Simulation summary

InSb (F-43m) at a substitutional Cd doping level of 4.5×10²⁰ cm⁻³ (In-site dopant fraction x = 3.12%), periodic array of neutral dopants, at the undoped r2SCAN+rVV10 lattice, no spin-orbit coupling; TASK on r2SCAN geometries (remark: the same calculation in HSE06 missed its lab check); calculated doped-minus-undoped band gap difference using the host-like band edges 0.007 eV
Sb-substituted cubic SrTiO$_3$ (Pm-3m) ([Sb] = 2.1×10²¹ cm⁻³, 12.5% of Ti sites), periodic array of neutral dopants, at the undoped r2SCAN lattice, no spin-orbit coupling; r²SCAN (remark: the same calculation in HSE06 missed its lab check; forms that distort the whole host were lower); calculated doped-minus-undoped band gap difference using the host-like band edges 0.391 eV
Zn$_2$SnO$_4$ (P$_{4122}$) with 25% of the Sn sites occupied by Mo (3.1×10²¹ cm⁻³), periodic array of neutral dopants, at the undoped r2SCAN lattice, no spin-orbit coupling; r²SCAN (remark: not checked against measurements; other states lie between the host-like edges); calculated doped-minus-undoped band gap difference using the host-like band edges 0.319 eV
4H-SiC (space group P6₃mc) with 1.56% of the Si atoms replaced by Mg (7.6×10²⁰ cm⁻³), periodic array of neutral dopants, site beside 4 C (quasi-cubic), at the undoped r2SCAN lattice, site symmetry 3m, no spin-orbit coupling; HSE06 on r2SCAN geometries (remark: not checked against measurements; another form is close in energy, and other methods may prefer it; other states lie between the host-like edges); calculated doped-minus-undoped band gap difference using the host-like band edges 0.064 eV; calculated E$_{LUMO}$ − E$_{HOMO}$ of the doped cell over the sampled k-points 0.002 eV
Zn2SnO4 (P4122) with W on 6.25% of the Sn sites (7.7×10²⁰ cm⁻³), periodic array of neutral dopants, at the undoped r2SCAN lattice, no spin-orbit coupling; r²SCAN (remark: the same calculation in HSE06 missed its lab check; dopant states pin the Fermi level, so the carrier count is an estimate); calculated doped-minus-undoped band gap difference using the host-like band edges 0.057 eV
GaP (F-43m) at a substitutional C doping level of 7.7×10²⁰ cm⁻³ (P-site dopant fraction x = 3.12%), periodic array of neutral dopants, at the undoped r2SCAN lattice, no spin-orbit coupling; LAK on r2SCAN geometries (remark: the same calculation in HSE06 missed its lab check); calculated doped-minus-undoped band gap difference using the host-like band edges 0.001 eV
SiGe (F-43m) with Mg on 6.25% of the Si sites (1.5×10²¹ cm⁻³), ordered alloy, periodic array of neutral dopants, at the undoped r2SCAN lattice, no spin-orbit coupling; r²SCAN (remark: the same calculation in HSE06 missed its lab check); calculated doped-minus-undoped band gap difference using the host-like band edges -0.258 eV
Se-substituted 3C-SiC (F-43m) at a doping level of 3.0×10²¹ atoms/cm³ (6.25% of C lattice positions), periodic array of neutral dopants, at the undoped r2SCAN lattice, no spin-orbit coupling; r²SCAN (remark: the same calculation in HSE06 missed its lab check); calculated doped-minus-undoped band gap difference using the host-like band edges -0.183 eV